Calculated properties

SOGGA gives Hg<sub>3</sub>SSe<sub>2</sub> [#36] a volume of 27.4 Å³ per atom.